DFT results

1. amorphous InGaZnO4, In atom (neighbours O at 2.07, 2.07, 2.08, 2.17 and 2.38 Å; nearest metal In at 3.20 Å; 3.88 Å from the defect) at interstitial H (charge 0; as H on metal; nearest metals Zn at 1.7 Å, Zn at 2.0 Å, Ga at 2.7 Å, Zn at 2.9 Å and In at 3.2 Å): HSE06 on r2SCAN geometries (remark: a learned potential made the glass; this form is never the stable one in HSE06) spin-up minus spin-down s-electron count in the atomic PAW sphere -0.001 electrons, α minus β p-electron population in the atom's PAW sphere -0.001 electrons, net spin of d character in the atom's projector augmented-wave sphere 0.000 electrons